First-principles data

* Pca2₁ Hf<sub>0.5</sub>Zr<sub>0.5</sub>O<sub>2</sub> with 6.25% Gd on cation sites, compensated by vacancies on 1.56% of O sites, Hf<sub>15</sub>Zr<sub>15</sub>Gd<sub>2</sub>O<sub>63</sub> SQS (one configuration), (111) film strained biaxially by +2%, collective polarization reversal, o-t-o path: r2SCAN meta-GGA (remark: not checked against measurements; the tetragonal structure is distorted) energy barrier to polarisation reversal, ΔE<sub>b</sub> 30.7 meV per formula unit, E<sub>reversed</sub> − E<sub>initial</sub> (dopants fixed in place) 14.2 meV per formula unit, spontaneous polarization P<sub>s</sub> (half the switched charge along c) 40.7 μC cm⁻²
* Pca2₁ HfO<sub>2</sub> with 6.25% La on cation sites, compensated by vacancies on 1.56% of O sites, at zero stress, one Hf<sub>30</sub>La<sub>2</sub>O<sub>63</sub> SQS realization, spatially uniform switching, roles of polar and spacer layers exchanged: r²SCAN+rVV10 (remark: not checked against measurements; another path to the same state is lower) energy barrier to polarisation reversal, ΔE<sub>b</sub> 83.0 meV per formula unit
* Pca2₁ Hf<sub>0.5</sub>Zr<sub>0.5</sub>O<sub>2</sub> with La on 6.25% and Ta on 6.25% of the cation sites, zero stress, single Hf<sub>14</sub>Zr<sub>14</sub>La<sub>2</sub>Ta<sub>2</sub>O<sub>64</sub> SQS, homogeneous polarization switching via Pbcm, O ions crossing the cation planes: DFT-LDA (remark: not checked against measurements) energy barrier to polarisation reversal, ΔE<sub>b</sub> 133.9 meV per formula unit, E<sub>reversed</sub> − E<sub>initial</sub> (dopants fixed in place) 0.4 meV per formula unit, spontaneous polarization P<sub>s</sub> (half the switched charge along c) 67.5 μC cm⁻²
* Pca2₁ ZrO<sub>2</sub> with 6.25% Y on cation sites, compensated by vacancies on 1.56% of O sites, Zr<sub>30</sub>Y<sub>2</sub>O<sub>63</sub> SQS (one configuration), (111) film strained biaxially by +1%, collective polarization reversal, o-t-o path: r²SCAN+rVV10 (remark: not checked against measurements) energy barrier to polarisation reversal, ΔE<sub>b</sub> 27.9 meV per formula unit, E<sub>reversed</sub> − E<sub>initial</sub> (dopants fixed in place) 12.8 meV per formula unit, spontaneous polarization P<sub>s</sub> (half the switched charge along c) 45.5 μC cm⁻², P<sub>s</sub> along the film normal 26.2 μC cm⁻²